compound; symmetry; method; mean density of states in a window of roughly ±0.2 eV centred on EF [states/eV per atom]
SnHf3CGe3; P3m1; r2SCAN; 0.146
In2Au3Sb5; R3m; LDA; 0.556